{"compound": "the reaction HCOOH* → HCO* + OH* on Ru(10-15) precovered with 1.2 chd per nm²", "system": "1.69 nm² cell, chd: 1,3-cyclohexadiene", "method": "harmonic transition-state theory on optB88-vdW//rev-vdW-DF2", "remark": "the same calculation in rev-vdW-DF2 missed its lab check on clean surfaces' barriers; any barrier to entering the layer is left out", "log₁₀ of the reaction probability per gas-surface collision at 300 °C, without blocking by the layer": 0.0}
{"compound": "NH3* dissociation to NH2* + H* on NH/Mo(321) with 14.4 NH species/nm²", "system": "lateral cell area: 1.11 nm²", "method": "harmonic transition-state theory on r²SCAN+rVV10//rev-vdW-DF2", "remark": "the same calculation in rev-vdW-DF2 missed its lab check on clean surfaces' barriers; the search may have missed a lower arrangement of the layer; any barrier to entering the layer is left out", "log₁₀ of the reaction probability per gas-surface collision at 300 °C, without blocking by the layer": -0.2}
{"compound": "CH3CH(CH3)OH(ads) → CH3C(CH3)OH(ads) + H(ads) on Ir(111) at a Cl precoverage of 7.8 nm⁻²", "system": "lateral cell area: 1.03 nm²", "method": "harmonic transition-state theory on optB88-vdW//rev-vdW-DF2", "remark": "the same calculation in rev-vdW-DF2 missed its lab check on clean surfaces' barriers; the barrier may be too high, as the path starts above the reactants' lowest state; the search may have missed a lower arrangement of the layer; the barrier may be too low, as DFT didn't follow the whole path; any barrier to entering the layer is left out; may be too fast, as any rise to the separated fragments isn't counted", "log₁₀ of the reaction probability per gas-surface collision at 300 °C, without blocking by the layer": -4.8}
{"compound": "(CH3)2NNH2* dissociation to CH3N(CH2)NH2* + H* on PF3/Rh(111) with 3.0 PF3 species/nm²", "system": "lateral cell area: 1.01 nm²", "method": "harmonic transition-state theory on r²SCAN+rVV10//rev-vdW-DF2", "remark": "the same calculation in rev-vdW-DF2 missed its lab check on clean surfaces' barriers; the barrier may be too high, as the path starts above the reactants' lowest state; the layer rearranges into a higher form than its reference, and a lower one may exist; any barrier to entering the layer is left out; the slab's lower magnetic state isn't used; may be too fast, as any rise to the separated fragments isn't counted", "log₁₀ of the reaction probability per gas-surface collision at 300 °C, without blocking by the layer": 0.0}